r2SCAN meta-GGA gives the (001) surface plane of orthorhombic Sn<sub>2</sub>PdLa (space group No. 63) (film 4.6 angstroms in thickness) an average nearest-neighbor distance of 2.806 angstrom, a film thickness t from the outermost nuclear positions of 2.585 angstrom and a shortest interatomic distance of 2.681 angstrom.

HSE06 hybrid DFT gives the (101) surface of Ca3Ga2O6 (space group I4/mmm) (3.7 Å film) an average nearest-neighbor distance of 1.996 angstrom, a film thickness t from the outermost nuclear positions of 3.316 angstrom and a shortest interatomic distance of 1.847 angstrom.

r2SCAN meta-GGA gives the (11-20) surface plane of rhombohedral Zn<sub>4</sub>HgS<sub>2</sub>Te<sub>3</sub> (space group No. 160) (film 6.2 angstroms in thickness) an average nearest-neighbor distance of 2.436 angstrom, a film thickness t from the outermost nuclear positions of 5.179 angstrom and a shortest interatomic distance of 2.259 angstrom.

GGA-PBEsol gives the (100) surface plane of orthorhombic NiFe<sub>2</sub>B (space group No. 62) (film 7.9 angstroms in thickness) an average nearest-neighbor distance of 2.031 angstrom, a film thickness t from the outermost nuclear positions of 7.124 angstrom and a shortest interatomic distance of 1.997 angstrom.

r2SCAN meta-GGA gives the (110) surface plane of tetragonal Al<sub>5</sub>Sc<sub>4</sub>Mg (space group No. 123) (film 4.5 angstroms in thickness) an average nearest-neighbor distance of 2.853 angstrom, a film thickness t from the outermost nuclear positions of 3.737 angstrom and a shortest interatomic distance of 2.807 angstrom.

r2SCAN meta-GGA gives the (100) surface of Ca3N2 (space group C2/m) (12.1 Å film) an average nearest-neighbor distance of 2.379 angstrom, a film thickness t from the outermost nuclear positions of 11.07 angstrom and a shortest interatomic distance of 2.296 angstrom.

r2SCAN meta-GGA gives the (100) surface plane of tetragonal Ru<sub>2</sub>YbGe<sub>2</sub> (space group No. 139) (film 8.4 angstroms in thickness) an average nearest-neighbor distance of 2.547 angstrom, a film thickness t from the outermost nuclear positions of 6.521 angstrom and a shortest interatomic distance of 2.390 angstrom.

HSE06 hybrid DFT gives the (100) surface of Ba2SbSnP (space group P21/m) (14.7 Å film) an average nearest-neighbor distance of 2.871 angstrom, a film thickness t from the outermost nuclear positions of 12.04 angstrom and a shortest interatomic distance of 2.564 angstrom.

r2SCAN meta-GGA predicts that the (100) surface plane of orthorhombic Ga<sub>2</sub>InN<sub>2</sub>As (space group No. 44) (film 3.4 angstroms in thickness) has an average nearest-neighbor distance of 1.963 angstrom, a film thickness t from the outermost nuclear positions of 5.727 angstrom and a shortest interatomic distance of 1.833 angstrom.

r2SCAN meta-GGA predicts that the (11-20) surface plane of rhombohedral ZrSrPI (space group No. 160) (film 8.1 angstroms in thickness) has an average nearest-neighbor distance of 2.738 angstrom, a film thickness t from the outermost nuclear positions of 7.138 angstrom and a shortest interatomic distance of 2.486 angstrom.

r2SCAN meta-GGA predicts that the (110) surface plane of cubic SnRuVTi (space group No. 216) (film 4.4 angstroms in thickness) has an average nearest-neighbor distance of 2.489 angstrom, a film thickness t from the outermost nuclear positions of 2.808 angstrom and a shortest interatomic distance of 2.326 angstrom.

GGA-PBEsol predicts that the (010) surface plane of monoclinic SnGaBaSb<sub>3</sub> (space group No. 11) (film 9.0 angstroms in thickness) has an average nearest-neighbor distance of 2.874 angstrom, a film thickness t from the outermost nuclear positions of 7.958 angstrom and a shortest interatomic distance of 2.682 angstrom.